Q: What does SevenNet-0 (machine-learned potential) give for NbTaLi2O6 (space group R3, rhombohedral)?
A: The atomic volume is 11 Å3/atom.